Crystal & Space group & Case & Theory & Result \\
\hline
NbMoIr2Co4 & Cmmm, No. 65 & - & GGA-PBEsol & D(E) averaged from about 0.2 eV below to about 0.2 eV above E_F 0.822 states/eV per atom; spin polarization near E_F 5.20 %; largest atomic spin magnetic moment 0.082 Bohr magnetons \\
CuGeNS & R3m, No. 160 & - & SCAN & D(E) averaged from about 0.2 eV below to about 0.2 eV above E_F 0.168 states/eV per atom; average band velocity magnitude at E_F 3.246 10⁵ m/s \\
YSc2As3 & I4/mmm, No. 139 & - & MS-B86bl & D(E) averaged from about 0.2 eV below to about 0.2 eV above E_F 0.105 states/eV per atom \\
Sr2Ag2MnO2Se2 & I4/mmm, No. 139 & - & r²SCAN & D(E) averaged from about 0.2 eV below to about 0.2 eV above E_F 0.130 states/eV per atom; spin polarization near E_F -24.10 %; polycrystalline shear modulus in the Voigt-Reuss-Hill approximation 36.09 GPa; Young's modulus (Voigt–Reuss–Hill average) 92.44 GPa; elastic stiffness c11 128.5 GPa; elastic stiffness c12 60.05 GPa \\
Ti5In4Ga & P4/mmm & +1.5% uniaxial strain along [110] & GGA-PBEsol & D(E) averaged from about 0.2 eV below to about 0.2 eV above E_F 0.827 states/eV per atom; strain energy 1.379 meV/atom; uniaxial stress (+ tensile, − compressive) 1.749 GPa \\
La6FeBi2 & P-62m, No. 189 & lattice fixed to that of Y6FeBi2 & HSE & D(E) averaged from about 0.2 eV below to about 0.2 eV above E_F 1.312 states/eV per atom \\
Ti4CrN4 & I4/m, No. 87 & - & HSE & D(E) averaged from about 0.2 eV below to about 0.2 eV above E_F 0.353 states/eV per atom; spin polarization near E_F -9.46 %; largest atomic spin magnetic moment 2.699 Bohr magnetons \\
Nb3Ru & Pm-3n, No. 223 & - & r²SCAN & D(E) averaged from about 0.2 eV below to about 0.2 eV above E_F 0.667 states/eV per atom \\